Computed values

formula	symmetry	theory	n(0)	high-frequency dielectric constant ε_∞	index of refraction at 589 nm	long-wavelength Δn	optical anisotropy Δn (589 nm)	Abbe number
YTaO4	Cmc21	r2SCAN shifted to the HSE06 gap	2.04	4.15	2.08	0.032	0.035	36